compound & space group & system & method & result \\
\hline
orthorhombic TaRu$_6$Al$_5$ & Cmmm & - & r2SCAN & density of states at the Fermi level with spin-orbit coupling 0.68 per eV per atom; atomization energy per atom with SOC 5.93 eV/atom \\
orthorhombic Ca$_2$Rh$_2$Sn & Immm & 119Sn Mössbauer effect & r2SCAN & tin isomer shift referenced to SnO$_2$ or CaSnO$_3$ 1.80 mm/s; Sn quadrupole splitting -1.81 mm/s; principal EFG component V$_{zz}$ at the Sn site 21.2 ×10²¹ V/m²; EFG asymmetry (Sn) 0.42 \\
tetragonal K$_2$MgF$_4$ & I4/mmm & - & r2SCAN & in-plane (ab) electron effective mass 0.56 m_e; m$_e$* along c 0.62 m_e \\
triclinic BaCr$_2$(SeO$_3$)$_4$ & P$\bar{1}$ & - & r2SCAN+U & mean atoms-in-molecules (AIM) charge on Ba 1.71 e; mean atoms-in-molecules (AIM) charge on Cr 1.95 e; mean atoms-in-molecules (AIM) charge on Se 2.07 e; mean atoms-in-molecules (AIM) charge on O -1.16 e \\